{"compound": "C15 HfFe₂", "space_group": "Fd3̄m", "method": "PW91", "density of states within about 0.4 eV of the Fermi level [states/eV per atom]": 0.814, "spin polarisation near the Fermi level [%]": -8.31, "largest spin moment on one atom [μB]": 1.876}
{"compound": "Bi1 Br3", "system": "ultrathin sheet", "method": "HSEsol", "ionization potential [eV]": 7.86}
{"compound": "ordered Sc₀.₅Ga₀.₅N", "space_group": "P3m1", "system": "(112̄0)-oriented surface, 6.7 Å thin film", "method": "DFT (LDA)", "ionization potential [eV]": 4.77}
{"compound": "rhombohedral Al₄C₃", "system": "(112̄0)-oriented surface, 8.3 Å thin film", "method": "DFT (PBE)", "electron affinity [eV]": 3.70}
{"compound": "As1 B1", "system": "neutral arsenic vacancy defect (VAs) in a sheet, 32-site supercell, μ_B at the B-rich limit", "method": "DFT (PBEsol)", "defect formation energy [eV]": 6.70}
{"compound": "C1 Si1", "space_group": "R3̄m", "system": "(112̄0)-oriented surface, 13.9 Å thin film", "method": "MEAM (force field)", "surface energy [J/m²]": 3.39, "lab value": "C1 Si1 (phase not stated): mean surface energy 2.8 J/m² (ceramic)"}
{"compound": "ordered In₀.₃₇₅Ga₀.₆₂₅N", "space_group": "P3m1", "system": "neutral gallium vacancy defect (VGa) (site 1 of 5), calculated in a cell of 48 atoms", "method": "DFT (r2SCAN)", "net spin moment of the cell [μB]": 2.999, "largest spin moment on one atom [μB]": 0.534}
{"compound": "C3 Ta2 Zr1", "space_group": "P3̄m1", "system": "(112̄0)-oriented surface, 9.6 Å thin film", "method": "r2SCAN+SOC", "density of states within about 0.2 eV of the Fermi level [states/eV per atom]": 0.341}
{"compound": "As2Te3", "space_group": "C2/m", "system": "sheet, 1 layer", "method": "r2SCAN+D3(BJ)", "mean electron mass [electron masses]": 0.12}
{"compound": "Mg6SeS5", "space_group": "P31m", "method": "GLLB-SC", "hole mass (harmonic mean over directions) [m_e]": 0.794}
{"compound": "Fe3 Re1", "space_group": "P6₃/mmc", "method": "DFT (r2SCAN)", "volume [Å³ per atom]": 11.0}
{"compound": "TiRuSi", "space_group": "Pnma", "system": "(001) surface, 10.9 Å film", "method": "DFT (PBE)", "mean distance to the nearest neighbour [Å]": 2.454, "distance between the film's outermost nuclei [Å]": 9.419, "shortest distance between two atoms [Å]": 2.331}
{"compound": "Ta4Nb4SiCN4", "space_group": "C222", "method": "MACE-MPA-0 (machine-learned potential)", "shear modulus (Hill average) [GPa]": 58.84, "Young's modulus (Hill average) [GPa]": 164.1, "highest zone-centre vibration of the computed cell [cm⁻¹]": 712.0, "energy of mixing from Ta2Nb2CN2 and Ta2Nb2SiN2 in the I-4m2 structure [meV/atom]": -18.63}
{"compound": "Mo1 O10 V1 W2", "space_group": "Cm", "method": "DFT (PBEsol)", "density [g/cm³]": 6.268, "mean distance to the nearest neighbour [Å]": 1.880, "lattice constant a [Å]": 7.540, "lattice constant b [Å]": 7.498, "lattice constant c [Å]": 6.596, "β of the conventional cell [°]": 106.6}
{"compound": "rocksalt TiN", "space_group": "Fm3̄m", "system": "(001)-oriented surface, 10.6 Å thin film", "method": "DFT (PBEsol)", "remark": "doubtful: it includes the strain energy of another functional's geometry", "surface energy [J/m²]": 1.54}
{"compound": "In1 Mg5", "space_group": "P6̄2m", "method": "DFT (PBEsol)", "calculated band gap [eV]": 0.00}